First-principles data

Q: What does r2SCAN+rVV10 give for the band of the twist of SiH2 bonded to two Ge (one mode per cell) at the reacting site after the step SiH2(g) → SiH2* (at the two atoms of one dimer (bare Ge and bare Ge)) on clean, 2×1-reconstructed (001) face of silicon (2.4 nm² cell) (remark: the product may have lower forms)?
A: The harmonic vibrational frequency is 551 cm^-1 and the harmonic wavenumber ν̃ of the deuterated analogue (D instead of H) is 394 cm^-1.

Task: estimate the GGA-PBEsol result for the band of the bend of OH bonded to Hf and Si (the lower in wavenumber of 2 such; one mode per cell) at the reacting site before the step Hf-O-H* + ZrCl4 → Hf-O-ZrCl3* + HCl (earlier: HfCl4 binds at O-H and loses Cl as HCl, then H2O replaces the grafted group's Cl with OH, releasing HCl (three times)) on (101) surface of α-cristobalite SiO$_2$ with 4.9 Q³ silanols/nm² (1.6 nm² cell) (remark: such values missed their lab check in r2SCAN+rVV10; less sure, as it couples to atoms that were held).
Answer: harmonic vibrational frequency 546 cm^-1

Task: estimate the r²SCAN result for substitutional C on the Si site paired with substitutional C on the Si site (C$_\text{Si}$–C$_\text{Si}$) in beta-Si$_3$N$_4$ (charge -2, Cs symmetry, local vibrational mode: the highest of 3 found about its light atoms, shared by the defect's C and C) (remark: further local modes may be missing).
Answer: harmonic frequency 1239 cm^-1, harmonic wavenumber for a supercell of 84 lattice sites with single-k-point sampling 1233 cm^-1 and harmonic vibrational frequency with carbon-13 substituted for both of the defect's carbon-12 atoms 1210 cm^-1

Q: What does GGA-PBEsol give for the band of the Hf-F stretch of F bonded to two Hf (mixed with the antisymmetric Hf-F stretch of F bonded to three Hf; skeletal bend at Hf bonded to five F and three O; 6 modes per cell) on fluorinated monoclinic HfO2(-111), with 18.3 F per nm² (1.3 nm² cell) (remark: such values missed their lab check in r2SCAN+rVV10; less sure, as it couples to atoms that were held)?
A: The intensity-weighted average harmonic wavenumber is 536 cm^-1.